Computed values

Within DFT (r2SCAN), GeClBr (space group Pmn2₁) is found to have a calculated band gap of 2.36 eV.

Within DFT (LDA), ZrNb2ReS8 (space group P3m1) (+1.6% biaxial strain in the (0001) plane) is found to have a magnetic moment of 0.00 μB per atom.